We ran HSE06@PBE on ordered In0.5GaAl0.5O3 in R3, no. 146 and found that its calculated band gap is 3.95 eV. We ran HSE06@PBE on W3MoS4Se4 in Pmm2 (+2% biaxial strain in the (010) plane) and found that its calculated band gap is 0.92 eV.